When WVTa (space group Imma) is calculated with r2SCAN meta-GGA, the N(E<sub>F</sub>) with SOC is 0.46 per eV per atom and the E<sub>coh</sub> (SOC) is 6.72 eV atom⁻¹.